Calculated properties

Crystal & Space group & System & Functional & Result \\
\hline
Ta3Nb5 & P4/mmm & neutral Nb vacancy (site 3 of 3), 32-atom cell & r2SCAN & average DOS within approximately ±0.4 eV of the Fermi level 1.304 states/eV per atom \\
Mg$_2$Y$_2$Pd$_8$SnPb$_3$ & Cm & - & r2SCAN & average DOS within approximately ±0.4 eV of the Fermi level 0.401 states/eV per atom; mixing energy relative to MgYPd$_4$Sn$_2$ and MgYPd$_4$Pb$_2$ in the R$\bar{3}$m structure -3.291 meV atom⁻¹ \\
Nb2Pt3S6Se4 & P3m1 & - & optB88-vdW & average DOS within approximately ±0.4 eV of the Fermi level 0.329 states/eV per atom \\
Pd$_4$Ni$_2$Si$_7$Ge & Cm & - & HSE06 & average DOS within approximately ±0.4 eV of the Fermi level 0.243 states/eV per atom \\